crystal; symmetry; system; measured; theory; static dielectric constant
α-divanadium pentoxide; #59; biaxially strained by -1.5% in the (100) plane; unstrained V2O5 (Pmmn): static permittivity 14; DFT-r2SCAN; 17.6